bare (110) face of tungsten, reaction APTES → Si(OEt)2(C3H8N)* + OEt* (APTES = (3-aminopropyl)triethoxysilane), in-plane cell area 1.13 nm², pressure of the gas 10 Pa
functional: transition-state theory on rev-vdW-DF2//r2SCAN+rVV10
remark: this method missed its lab check on sticking probabilities
log10 of the net rate per site in s⁻¹, ignoring competing reactions (150 °C): 4.2
log10 of the net rate per site in s⁻¹, ignoring competing reactions (250 °C): 4.2
log10 of the net rate per site in s⁻¹, ignoring competing reactions (350 °C): 4.2
log10 of the net rate per site in s⁻¹, ignoring competing reactions (450 °C): 4.1